DFT results

| crystal | space group | case | method | result |
|---|---|---|---|---|
| WZr | Fd-3m, #227 | - | hybrid DFT (HSE06) | lowest zone-centre optic mode frequency (negative when imaginary) 124.4 1/cm |
| Au4V | I4/mmm, #139 | -1.5% biaxial strain in the (001) plane | MACE-MPA-0 (machine-learned potential) | lowest zone-centre optic mode frequency (negative when imaginary) 37.53 1/cm |
| Cd2Ir | Fm-3m, #225 | - | vdW-DF-C09 | lowest zone-centre optic mode frequency (negative when imaginary) 147.0 1/cm |
| hexagonal CdS | - | -0.75% uniaxial strain along [1-100] | optB86b-vdW | lowest zone-centre optic mode frequency (negative when imaginary) 40.55 1/cm |
| Cd6O8Zr | Fm-3m, #225 | - | DFT (r2SCAN) | lowest zone-centre optic mode frequency (negative when imaginary) 55.76 1/cm; optical anisotropy Δn (n_e − n_o) 0.000 |
| MoP4Ta2Ti | Pmm2, #25 | - | MACE-MPA-0 (machine-learned potential) | lowest zone-centre optic mode frequency (negative when imaginary) 82.01 1/cm |
| Cd2Cs4SiSn | Amm2, #38 | - | DFT (LDA) | lowest zone-centre optic mode frequency (negative when imaginary) 33.41 1/cm |
| C2TiV3 | P3m1, #156 | - | hybrid DFT (HSE06) | lowest zone-centre optic mode frequency (negative when imaginary) -281.4 1/cm |
| FePdRe | P3m1, #156 | on the lattice of ReFeNi | DFT (PBEsol) | lowest zone-centre optic mode frequency (negative when imaginary) 102.6 1/cm |
| AlAsGaIn2Sb3 | P1, #1 | -2% biaxial strain in the (001) plane | PET-MAD-S 1.6 (machine-learned potential) | lowest zone-centre optic mode frequency (negative when imaginary) 49.27 1/cm |
| Cd2Zn3S2Se3 | R3m | +2% biaxial strain in the (11-20) plane, other dimensions held | DFT (PBEsol) | lowest zone-centre optic mode frequency (negative when imaginary) 31.57 1/cm |
| Mg2HgZnSe4 | P-4m2 | - | PET-MAD-S 1.6 (machine-learned potential) | lowest zone-centre optic mode frequency (negative when imaginary) 29.30 1/cm; isotropic average of the lattice thermal conductivity tensor at 300 K 2.249 W/m-K; lattice thermal conductivity perpendicular to the c axis at 300 K 2.891 W/m-K; κ_L,c(300 K) 0.964 W/m-K; average lattice thermal conductivity of the isotopically pure crystal at 300 K 2.333 W/m-K |
| CdO | P3m1, #156 | - | DFT (r2SCAN) | lowest zone-centre optic mode frequency (negative when imaginary) 27.93 1/cm; isotropic average of the lattice thermal conductivity tensor at 300 K 8.954 W/m-K; lattice thermal conductivity perpendicular to the c axis at 300 K 9.500 W/m-K; average lattice thermal conductivity of the isotopically pure crystal at 300 K 9.256 W/m-K |
| As4BiGa5 | Imm2, #44 | - | DFT (r2SCAN) | lowest zone-centre optic mode frequency (negative when imaginary) 41.06 1/cm |
| Cd4SSe3 | Pm, #6 | +1.6% biaxial strain in the (001) plane, other dimensions held | Stillinger-Weber (force field) | lowest zone-centre optic mode frequency (negative when imaginary) 75.60 1/cm |
| CaLa2O6V | R-3, #148 | - | DFT (r2SCAN) | lowest zone-centre optic mode frequency (negative when imaginary) 66.95 1/cm |